Calculated properties

crystal & space group & theory & formation energy [eV/atom] \\
\hline
La12Ni6P & Im-3 & r2SCAN & -0.30 \\